| Crystal | Case | Functional | Remark | O insertion energy at the stoichiometric interface (μ$_O$ from O$_2$ at 0 K, no correction applied) [eV per O added] |
|---|---|---|---|---|
| orthorhombic (Pca2_1) Hf$_{0.5}$Zr$_{0.5}$O$_2$(001) ferroelectric capacitor with Ti-terminated TiN(111) electrodes at zero bias | 8-cation-layer single-domain film, chemically ordered alloy, rock-salt TiN electrodes strained to match it, abrupt interfaces, polarization relative to cubic fluorite, O-enriched top interface (1/6 atom added per outermost cation), polarized toward the bottom electrode | spin-polarized r²SCAN+rVV10 on geometries relaxed without spin | not checked against measurements; the film became distorted at an interface; the reference film became distorted at an interface; includes any change in the interface's reconstruction | -5.58 |
| shorted metal-ferroelectric-metal structure of Pca2_1 Hf$_{0.5}$Zr$_{0.5}$O$_2$(111) with Ru(0001) as top and bottom electrodes | single-domain ordered-alloy slab with 6 cation planes, hexagonal close-packed ruthenium strained to match it, abrupt contacts, P = 0 for cubic fluorite, oxygen excess of 1/2 per outermost cation at the top contact, P directed toward it | RPBE on r²SCAN+rVV10 geometries | not checked against measurements; includes any change in the interface's reconstruction | -2.56 |
| a shorted capacitor of polar (Pca21) Hf0.5Zr0.5O2 (001) between Mo(110) electrodes | 8 cation planes thick, ordered alloy, bcc Mo strained to fit the film, abrupt single-domain model, polarization counted from cubic fluorite, with 1/6 O added for each outermost cation at its top interface, polarized away from the top interface | PBEsol with a finer k-mesh on r²SCAN+rVV10 geometries | not checked against measurements; includes any change in the interface's reconstruction | -4.03 |